Simulation summary

At the r2SCAN+rVV10 on r2SCAN geometries level, cleavage along a (111) plane doped with Si at Pt sites in cubic Pt [No. 225] (silicon sheet concentration 3.72/nm², equivalent to 1 in every 4 primitive planar cells, neutral supercell, split at an interlayer distance of 2.27 Å) (remark: not checked against measurements) shows a rigid ΔW<sub>sep</sub> per Si atom (doped minus pure crystal) of 0.18 eV, a maximum traction under rigid separation (estimated at the r2SCAN peak-traction opening) of 30.6 GPa and a peak traction change Δσ<sub>max</sub>/σ<sub>max</sub>,0 relative to the pure crystal (estimated at the r²SCAN peak opening) of 2.6 %.